compound & symmetry & system & theory & remark & result \\
\hline
Re2WMoO12 & P4mm & +1.6% biaxial strain in the (001) plane, other dimensions held & GGA-PBEsol & - & mean density of states in a window of roughly ±0.4 eV centred on E_F 0.162 states/eV per atom \\
Hf8C5 & R-3m & - & SCAN & doubtful: the average over energy may be far from the value at the Fermi level itself, and can even change the other way & mean density of states in a window of roughly ±0.4 eV centred on E_F 0.362 states/eV per atom \\
ZrSi5Ge6 & Pmm2 & - & GGA-PBE & - & mean density of states in a window of roughly ±0.4 eV centred on E_F 0.166 states/eV per atom \\
Nb3MoS7Se & P3m1 & +1.5% biaxial strain in the (0001) plane & DFT-LDA & doubtful & mean density of states in a window of roughly ±0.4 eV centred on E_F 0.543 states/eV per atom \\
zirconium diphosphide (ZrP₂) & Pnma & under uniaxial strain of -0.5% in the [010] direction & GGA-PBEsol & doubtful: the average over energy may be far from the value at the Fermi level itself, and can even change the other way & mean density of states in a window of roughly ±0.4 eV centred on E_F 0.185 states/eV per atom \\
Sn3Si3C2Ge4 & Pmm2 & - & DFT-LDA & - & mean density of states in a window of roughly ±0.4 eV centred on E_F 0.140 states/eV per atom \\
ZrMo2N3 & P6322 & +2.4% biaxial strain in the (11-20) plane & RPBE & - & mean density of states in a window of roughly ±0.4 eV centred on E_F 0.395 states/eV per atom \\
Cd₃S₂Te & C2/m & applied [010]–[100] shear of +1.5% & LAK & - & mean density of states in a window of roughly ±0.4 eV centred on E_F 0.082 states/eV per atom \\
HfZrCrN3 & P3m1 & +1.5% uniaxial strain along [1-100], other dimensions held & GGA-PBEsol & - & mean density of states in a window of roughly ±0.4 eV centred on E_F 0.316 states/eV per atom; maximum atom-resolved spin moment 1.963 μB; energy difference ΔE with respect to the unstrained lattice 3.557 meV per atom; longitudinal stress in uniaxial tension (+) or compression (−) 7.425 GPa \\
BaAl₂Si₂ & Pnma & - & GGA-PBE & - & mean density of states in a window of roughly ±0.4 eV centred on E_F 0.132 states/eV per atom \\
Hf₃Zr₃AlPb & R-3 & - & GGA-PBEsol & - & mean density of states in a window of roughly ±0.4 eV centred on E_F 1.119 states/eV per atom \\
elemental gallium (Ga) & R-3m & - & PBEsol+SOC & - & mean density of states in a window of roughly ±0.4 eV centred on E_F 0.257 states/eV per atom \\
Nb₈C₃N₅ & Pmmm & +1% equibiaxial strain in (001) & GGA-PBE & - & mean density of states in a window of roughly ±0.4 eV centred on E_F 0.429 states/eV per atom; mean in-plane stress (negative in compression) 4.473 GPa \\
MnIn₄ & Im-3m & - & GGA-PBEsol & - & mean density of states in a window of roughly ±0.4 eV centred on E_F 0.398 states/eV per atom; maximum atom-resolved spin moment 2.223 μB \\
BaSnN3 & Imma & on the lattice of BaSnO3 & SCAN & - & mean density of states in a window of roughly ±0.4 eV centred on E_F 0.934 states/eV per atom \\
WRu₃O₈ & P2/m & - & DFT-LDA & - & mean density of states in a window of roughly ±0.4 eV centred on E_F 0.617 states/eV per atom \\